First-principles data

transition-state theory on RPBE//r2SCAN+rVV10 predicts that the reaction O-H* + WF6 → O-WF5* + HF (first ligand exchange) on α-cristobalite SiO$_{2}$(101) with 2.4 OSiMe3 and 2.4 OH per nm² (computational cell spanning 1.63 nm^2) (remark: r2SCAN+rVV10 missed its lab check on barriers) has a log10 of the pseudo-first-order rate constant (s⁻¹) for reaction of a free site with the gas at 1 Torr and 100 °C of -30.6, a log10 of the pseudo-first-order rate constant (s⁻¹) for reaction of a free site with the gas at 1 Torr and 200 °C of -24.1, a log10 of the pseudo-first-order rate constant (s⁻¹) for reaction of a free site with the gas at 1 Torr and 300 °C of -19.8 and a log10 of the pseudo-first-order rate constant (s⁻¹) for reaction of a free site with the gas at 1 Torr and 400 °C of -16.8.